Computed values

Within DFT (r2SCAN), Ba3 Ir2 O9 Sr1 in P-3m1 (remark: doubtful: the cell and its end members may not have kept one structure) is found to have a ΔE_mix vs. P-3m1 Ba4Ir2O9 and P-3m1 Sr4Ir2O9 of 14.76 meV/atom.